DFT results

| Crystal | Space group | Functional | Result |
|---|---|---|---|
| Ag₂HgSnSe₄ | I4̄ | the study of doping limits (r²SCAN+rVV10, against HSE06's band edges) | Fermi-level limit for hole doping, measured upward from the top of the valence band 0.26 eV; n-type doping limit below the conduction band minimum -0.15 eV |
| BaZn₂O₃ | Cmc2₁ | the study of doping limits (r²SCAN, against HSE06's band edges) | Fermi-level limit for hole doping, measured upward from the top of the valence band 0.44 eV; n-type doping limit below the conduction band minimum 0.26 eV; lesser of the p-type doping limit above E_V and the n-type doping limit below E_C 0.26 eV |
| MgCd2ZnTe4 | I-4 | the study of doping limits (r²SCAN, against HSE06's band edges) | Fermi-level limit for hole doping, measured upward from the top of the valence band -0.08 eV; n-type doping limit below the conduction band minimum -0.05 eV |
| CuZn₂AlSe₄ | I4̄ | the study of doping limits (r²SCAN, against HSE06's band edges) | Fermi-level limit for hole doping, measured upward from the top of the valence band 0.32 eV; n-type doping limit below the conduction band minimum 0.85 eV; lesser of the p-type doping limit above E_V and the n-type doping limit below E_C 0.32 eV |
| CuSbSe | Pnma | the study of doping limits (r²SCAN+rVV10, against HSE06's band edges) | Fermi-level limit for hole doping, measured upward from the top of the valence band -0.86 eV; n-type doping limit below the conduction band minimum 0.08 eV; lesser of the p-type doping limit above E_V and the n-type doping limit below E_C -0.86 eV |
| SrIn2Se2S2 | Cccm | the study of doping limits (r²SCAN+rVV10, against HSE06's band edges) | Fermi-level limit for hole doping, measured upward from the top of the valence band 0.54 eV |
| BaThV₂O₈ | I4̄m2 | the study of doping limits (r²SCAN, against HSE06's band edges) | Fermi-level limit for hole doping, measured upward from the top of the valence band 3.29 eV |
| BaSbSe₂F | P1̄ | the study of doping limits (r²SCAN+rVV10, against HSE06's band edges) | Fermi-level limit for hole doping, measured upward from the top of the valence band 0.16 eV |